Computed values

rev-vdW-DF2 run on CH2 adsorbed on the (0001) surface of ruthenium precovered with 2.9 tmm per nm², 1.02 nm² cell, tmm: trimethylenemethane finished: total net Bader charge summed over the adsorbate atoms = -0.46 e, adsorbate-induced work function change = -0.01 eV, upper end of the adsorbate's harmonic vibrational spectrum = 2884 cm^-1
rev-vdW-DF2 run on adsorbed SiH3SiH2SiH2 on the Si-terminated CoSi2(111) slab with a preadsorbed iPr-amd coverage of 1.3 nm⁻², 1.49 nm² cell, iPr-amd: N,N'-diisopropylacetamidinate finished: total net Bader charge summed over the adsorbate atoms = -0.15 e, adsorbate-induced work function change = 0.06 eV, upper end of the adsorbate's harmonic vibrational spectrum = 2141 cm^-1
rev-vdW-DF2 run on atomic H adsorbate on the Si termination of Mo3Si(110) after preadsorption of PF3 to a surface density of 3.7 per nm², 1.35 nm² of surface per periodic cell finished: total net Bader charge summed over the adsorbate atoms = -0.28 e, adsorbate-induced work function change = 0.03 eV, upper end of the adsorbate's harmonic vibrational spectrum = 1791 cm^-1
rev-vdW-DF2 run on Ir(C2H4)2(acac) adsorbed on Ir(211) precovered with 7.7 O per nm², 1.82 nm² cell, acac: acetylacetonate finished: total net Bader charge summed over the adsorbate atoms = 0.76 e, adsorbate-induced work function change = -1.48 eV, upper end of the adsorbate's harmonic vibrational spectrum = 3134 cm^-1
rev-vdW-DF2 run on HCO on CO/Rh(211) at a precoverage of 9.4 CO/nm², 1.07 nm² of surface per periodic cell finished: total net Bader charge summed over the adsorbate atoms = -0.30 e, adsorbate-induced work function change = 0.06 eV, upper end of the adsorbate's harmonic vibrational spectrum = 2932 cm^-1
rev-vdW-DF2 run on Al(CH3CH(CH2)CH3)3F on Al-terminated D0_23 ZrAl3(110) finished: total net Bader charge summed over the adsorbate atoms = -1.03 e, work function change upon adsorption at one adsorbate per 2.45 nm² = 0.10 eV, upper end of the adsorbate's harmonic vibrational spectrum = 3004 cm^-1
rev-vdW-DF2 run on SiClCH3* on NiSi(010) (Ni/Si termination, cell with b < a < c) finished: total net Bader charge summed over the adsorbate atoms = -0.08 e, work function change upon adsorption at one adsorbate per 1.16 nm² = -0.38 eV, upper end of the adsorbate's harmonic vibrational spectrum = 3028 cm^-1
rev-vdW-DF2 run on adsorbed Al(CH3)2 on Al-terminated Al3Ta(110) carrying 7.2 pre-adsorbed Br per nm², 1.4 nm² of surface per periodic cell (remark: the surface itself rearranges; the layer has a lower arrangement that the search missed; may include a further rebuilding of the surface) finished: total net Bader charge summed over the adsorbate atoms = 0.81 e, adsorbate-induced work function change = -0.29 eV, upper end of the adsorbate's harmonic vibrational spectrum = 3026 cm^-1
rev-vdW-DF2 run on MoOCl4 adsorbed on Si-terminated tetragonal MoSi2(112) precovered with 16.9 Si per nm², 1.24 nm² cell (remark: the surface itself rearranges; the layer rearranges into a lower form than its reference; the layer has a lower arrangement that the search missed) finished: total net Bader charge summed over the adsorbate atoms = -2.56 e, adsorbate-induced work function change = 0.90 eV, upper end of the adsorbate's harmonic vibrational spectrum = 540 cm^-1
r2SCAN+rVV10 run on Ta(NtBu)(NEt2)3 adsorbed on bare β-Ga2O3(010), coverage 0.49 per nm², intact (remark: the surface is metastable, as it has a lower form) finished: q_ads (Bader, net) = 0.38 e, adsorbate-induced shift of the vacuum level = -1.39 eV
r2SCAN+rVV10 run on pyridine adsorbed on Cu(100), with half a layer of Cl in fourfold hollows (c(2×2)), not dissociated, surface concentration 0.99E14 cm-2 finished: q_ads (Bader, net) = 0.01 e, work function shift upon adsorption = -0.03 eV
rev-vdW-DF2 run on AlH(CH3)2 on θ-CuAl2(001), Al-terminated, precovered with dmap at 2.2 nm⁻², 1.83 nm² cell, dmap: 1-dimethylamino-2-propoxide (remark: the layer rearranges into a higher form than its reference, and a lower one may exist) finished: total net Bader charge summed over the adsorbate atoms = -0.06 e, adsorbate-induced work function change = 0.38 eV, upper end of the adsorbate's harmonic vibrational spectrum = 3001 cm^-1
rev-vdW-DF2 run on Al(N(CH3)2)(acac) adsorbed on Al/Cu-terminated η2-CuAl(001) (axes b < c < a), acac: acetylacetonate finished: total net Bader charge summed over the adsorbate atoms = -1.33 e, work function change upon adsorption at one adsorbate per 1.48 nm² = -0.71 eV, upper end of the adsorbate's harmonic vibrational spectrum = 3063 cm^-1
r2SCAN+rVV10 run on GeH4 adsorbed on aminated monoclinic HfO2(001), with 3.8 bridging NH2 and 3.8 bridging OH per nm², coverage 0.95 per nm², intact (remark: the surface is metastable, as it has a lower form) finished: q_ads (Bader, net) = 0.01 e, adsorbate-induced shift of the vacuum level = -0.08 eV
r2SCAN+rVV10 run on NH2 on an otherwise clean Au(111) surface, not dissociated, surface concentration 0.86E14 cm-2 (remark: the real surface's reconstruction is left out) finished: q_ads (Bader, net) = -0.26 e, work function shift upon adsorption = -0.39 eV, absolute value of the Hirshfeld magnetic moment on the adsorbate = 0.00 μ_B
rev-vdW-DF2 run on additional adsorbed H atom on PtSi(011) (setting b < a < c) with Si termination and a precoverage of 5.1 H per nm², 1.58 nm² of surface per periodic cell finished: total net Bader charge summed over the adsorbate atoms = -0.07 e, adsorbate-induced work function change = 0.00 eV, upper end of the adsorbate's harmonic vibrational spectrum = 1956 cm^-1
r2SCAN+rVV10 run on EtOH adsorbed on GaN(0001), with three Cl for every four top Ga atoms, not dissociated, surface concentration 0.95E14 cm-2 (remark: the slab has an unscreened polarization field; a bond of the surface opens) finished: q_ads (Bader, net) = 0.05 e, adsorbate-induced shift of the vacuum level = -0.21 eV
rev-vdW-DF2 run on TiBr4 adsorbed on Al-terminated γ-TiAl(110) precovered with 3.7 CH3CH(CH2)CH3 per nm², 1.37 nm² cell (remark: the surface itself rearranges; the program warned about an electronic state; an adsorbed state may be short-lived; may include a further rebuilding of the surface) finished: total net Bader charge summed over the adsorbate atoms = -0.15 e, adsorbate-induced work function change = 0.60 eV, upper end of the adsorbate's harmonic vibrational spectrum = 379 cm^-1
r2SCAN+rVV10 run on SiH(NMe2)3 adsorbed on fluorinated rutile SnO2(110), with 4.7 terminal F and 4.7 bridging F per nm², not dissociated, surface concentration 0.78E14 cm-2 (remark: the gap nearly closes, so it's sensitive to the cell and method; at best metastable, as a reacted form is lower in r2SCAN+rVV10) finished: q_ads (Bader, net) = 0.91 e, adsorbate-induced shift of the vacuum level = -3.48 eV, absolute value of the Hirshfeld magnetic moment on the adsorbate = 0.88 μ_B
rev-vdW-DF2 run on Ni(cyclo[C(CHCH3)CHCHCHCH])(EtCp) adsorbed on Al-terminated NiAl(100) (remark: a bond is so stretched that an adsorbate may be little more than its pieces) finished: total net Bader charge summed over the adsorbate atoms = -4.33 e, work function change upon adsorption at one adsorbate per 1.49 nm² = -0.59 eV, upper end of the adsorbate's harmonic vibrational spectrum = 3121 cm^-1
rev-vdW-DF2 run on Al(CH3)2 adsorbed on Al/Sc-terminated Al3Sc(111) precovered with 2.5 Me-amd per nm², 2.03 nm² cell, Me-amd: N,N'-dimethylacetamidinate finished: total net Bader charge summed over the adsorbate atoms = -0.28 e, adsorbate-induced work function change = 0.46 eV, upper end of the adsorbate's harmonic vibrational spectrum = 3031 cm^-1
rev-vdW-DF2 run on atomic H adsorbed on Si-terminated C54-TiSi2(111) precovered with 15.4 F per nm², 1.36 nm² of surface per periodic cell (remark: the surface itself rearranges; the layer rearranges into a lower form than its reference; an adsorbed state may be short-lived; the layer has a lower arrangement that the search missed; may include a further rebuilding of the surface) finished: total net Bader charge summed over the adsorbate atoms = -0.59 e, adsorbate-induced work function change = -0.52 eV, upper end of the adsorbate's harmonic vibrational spectrum = 2302 cm^-1
rev-vdW-DF2 run on TiCpCl3 adsorbed on Al-terminated Al3Ti(110) precovered with 8.6 Cl per nm², 1.4 nm² of surface per periodic cell (remark: the surface itself rearranges; an adsorbed state may be short-lived; may include a further rebuilding of the surface; the layer is metastable) finished: total net Bader charge summed over the adsorbate atoms = -0.03 e, adsorbate-induced work function change = -0.55 eV, upper end of the adsorbate's harmonic vibrational spectrum = 3164 cm^-1
r2SCAN+rVV10 run on N2H4 on an otherwise clean Ni(111) surface, not dissociated, surface concentration 1.20E14 cm-2 finished: q_ads (Bader, net) = 0.14 e, work function shift upon adsorption = -1.69 eV, absolute value of the Hirshfeld magnetic moment on the adsorbate = 0.04 μ_B